First-principles data

Ba2CrHfO6 (#139)
functional: r²SCAN
largest spin moment on one atom: 2.040 μB

Co2Cu2Ni (#156), -0.75% axial strain in the [0001] direction
functional: GGA-PBEsol
largest spin moment on one atom: 1.610 μB
uniaxial stress, positive in tension: -2.402 GPa